DFT results

Q: What does DFT (LDA) give for Nb₄Mn₄Ni₄Tl₃Ga (space group No. 215) (remark: not the ground state)?
A: The computed energy band gap is 0.00 eV.

Task: estimate the MS-PBEl result for Y₂C₃N₆ (space group No. 167) (+3.6% isotropic strain within the (0001) plane).
Answer: computed energy band gap 4.37 eV

Q: What does rVV10 give for C₂H₄Se₂ (space group No. 33)?
A: The computed energy band gap is 1.31 eV.

Q: What does N12 give for La₂PtAs₂ (space group No. 194) (+3% equibiaxial strain in (0001), other strain components zero)?
A: The computed energy band gap is 0.00 eV.